Simulation summary

At the AM05 level, Ni₃In (I4/mmm) shows a lowest zone-centre optic mode frequency (negative when imaginary) of 140.7 cm^-1.